Computed values

According to r²SCAN, Zr3TlN2 (No. 194) has a net magnetic moment μ of 0.00 μB/atom.
At the HSE06 level, Hg3SeS2 (No. 44) shows a net magnetic moment μ of 0.00 μB/atom.
According to r²SCAN, ScPrSi (No. 139) (remark: 4f moments left out) has a net magnetic moment μ of 0.33 μB/atom.
At the r²SCAN level, MnMg3Te4 (No. 25) shows a net magnetic moment μ of 0.00 μB/atom.
According to r2SCAN+U, Sr2CuSe3O9 (No. 2) has a net magnetic moment μ of 0.00 μB/atom.
According to r²SCAN, Sn3Sr9N2 (No. 164) has a net magnetic moment μ of 0.06 μB/atom.
At the r²SCAN level, GaMgAgTe3 (No. 20) shows a net magnetic moment μ of 0.00 μB/atom.
At the r2SCAN+U level, Fe3CaSi4O12 (No. 5) shows a net magnetic moment μ of 0.00 μB/atom.